DFT results

With HSE, we obtain for CsAgF₅ (No. 12) an electronic density of states near the Fermi level (within about 0.2 eV) of 0.060 states/eV per atom.
With AM05, we obtain for ZrCoNiSi₂ (No. 119) ([001] axis strained by +2%, remaining dimensions unchanged) an electronic density of states near the Fermi level (within about 0.2 eV) of 0.795 states/eV per atom, a max. atomic spin moment ms of 0.000 Bohr magnetons, an energy relative to the unstrained structure of 4.834 meV per atom and a uniaxial tensile stress (negative in compression) of 5.928 GPa.